Simulation summary

Within HSE06 hybrid DFT, Pt5SnSb (P4/mmm) is found to have a mean atomic volume of 17.4 A^3/atom.